At the r2SCAN on r2SCAN+rVV10 geometries level, a C atom (bonded to O and Co) of intact adsorbed CoCp(CO)2 on clean m-HfO2(-111) (coverage 0.76 per nm²) (remark: less sure, as electrons probably drifted into a level that the hole pulls down) shows a Bader charge of C (with the core hole, counting its charge) of 0.19 e and an adsorbate's gain of Bader electrons with the core hole (which overstates the charge transfer) of 0.23. At the r2SCAN+rVV10 level, the etch step (*O)SiF3 + H(g) → *OH + SiF3(g) (H• breaking the last Si-O back bond, from the O side; once the site has reacted with 1 HF) on hydroxylated (0001) surface of α-quartz SiO2 with 9.7 geminal Si-OH groups per nm² (1.44 nm² cell) shows a highest occupied level of the slab (before the step, relative to vacuum) of -8.18 eV, a lowest unoccupied level of the slab (before the step, relative to vacuum) of -1.92 eV, a highest occupied level of the slab (after the step, with any gaseous product gone, relative to vacuum) of -8.14 eV and a lowest unoccupied level of the slab (after the step, with any gaseous product gone, relative to vacuum) of -1.88 eV.